Computed values

According to r2SCAN meta-GGA, AgZn8 in #12 has an unscreened Drude plasma energy of 7.24 eV, a lowest unscreened intraband plasma energy over electric-field directions of 6.77 eV, a lowest volume plasmon energy E_p of 11.96 eV, a localized surface plasmon resonance quality factor −ε_1/ε_2 at 633 nm of 0.46, a solar absorptance of an opaque sample of 24 % and a VLT (10 nm film) of 9 %.

According to r2SCAN meta-GGA, HfPdCuAl in #187 has an unscreened Drude plasma energy of 3.84 eV, a lowest unscreened intraband plasma energy over electric-field directions of 2.42 eV, a lowest volume plasmon energy E_p of 14.23 eV, a solar absorptance of an opaque sample of 48 %, a VLT (10 nm film) of 30 % and a width of the energy range where the principal components of Re ε differ in sign of 0.00 eV.